Computed values

When an O atom (bonded to 2 In and 1 Zn; 3.09 Å from the defect) at an O vacancy (charge +2; the missing O was bonded to 3 In and 1 Zn; nearest metals In at 2.2 Å, In at 2.4 Å, In at 2.8 Å, In at 3.3 Å and Zn at 3.5 Å) in amorphous InGaZnO4 of low density (5.53 g/cm³) is calculated with DFT (r2SCAN) (remark: such values missed their lab check; a learned potential made the glass; includes a lasting rearrangement of the glass), the ¹⁷O quadrupolar coupling constant C_Q is 5.52 MHz and the η (EFG) is 0.67. We ran DFT (r2SCAN) on an O atom (bonded to 2 Ga and 1 Zn; to 1 In and 2 Ga without the defect; 2.98 Å from the defect) at an O vacancy holding one H (charge -1; as H on metal; the missing O was bonded to 1 In, 1 Ga and 2 Zn; nearest metals Zn at 1.9 Å, Ga at 1.9 Å, Zn at 2.4 Å, In at 3.2 Å and Ga at 3.4 Å) in amorphous InGaZnO_x (In/Ga/Zn molar ratio 3/1/2) (remark: such values missed their lab check; a learned potential made the glass; it may ionize in a larger cell; metals trap two of the electrons, and in HSE06 such forms are almost never as stable as charge +1) and found that its ¹⁷O quadrupolar coupling constant C_Q is 5.21 MHz and its η (EFG) is 0.30.